1. amorphous InGaZnO4 with a low mass density of 5.24 g cm⁻³, O atom (of a hydroxyl; neighbours Zn at 1.91 Å (which has 4 O), Zn at 2.03 Å (4 O); H at 1.005 Å; 1.0 Å from the defect) at interstitial H (charge -1; as a hydroxyl; nearest metals Zn at 2.4 Å, Zn at 2.4 Å, Ga at 2.6 Å, In at 2.9 Å and In at 3.5 Å): r2SCAN (remark: such values missed their lab check; a learned potential made the glass; it may ionize in a larger cell; metals trap two of the electrons, and in HSE06 such forms are almost never as stable as charge +1) C_Q (e²qQ/h) of ¹⁷O 4.63 MHz, η (EFG) 0.65